Calculations on the neutral Sn vacancy in Cd₅Sn₃Se₈ [R3̄m] (32-atom cell, from the pure elements) with DFT (PBEsol) yield a defect formation enthalpy ΔH_f of 0.9 eV. With r2SCAN+rVV10, we obtain for a neutral Ta-on-Nb antisite in Ta₂NbRh₂Co₇ [P4mm] (48-atom cell, from the pure elements) a defect formation enthalpy ΔH_f of -0.3 eV. With LAK, we obtain for a Ti substitutional on Ta in AlB2-type TaB₂ [P6/mmm] (1 in 8) (remark: doubtful: it includes the strain energy of another functional's geometry) a substitution energy of -1.6 eV. With r2SCAN+D3(BJ), we obtain for the (001) surface of CuZn2P2O8 [P-1] (12.3 Å film) a maximum local spin moment of 0.695 μ_B. With DFT (r2SCAN), we obtain for the (100) surface of LuCuAs2 [P4/nmm] (9.5 Å film) a ⟨d_NN⟩ of 2.583 Å, a distance between the top and bottom atomic planes of the slab of 8.060 Å and a minimum atomic pair distance r_min of 2.314 Å. Calculations on a Ni substitutional on Au (next to 3 Au) in La₂Au₃Cu [Pmm2] (1 in 12) with DFT (PBEsol) yield an average DOS within approximately ±0.4 eV of the Fermi level of 0.692 states/eV per atom. With optPBE-vdW, we obtain for a Cu substitutional on Zn in ZnInGeAs₃ [Cm] (1 in 6) (remark: doubtful: it includes the strain energy of another functional's geometry) a substitution energy of 0.8 eV. Calculations on FeNi₆ [R3̄] with SevenNet-0 (machine-learned potential) yield a volume per atom of 11 Å^3/atom.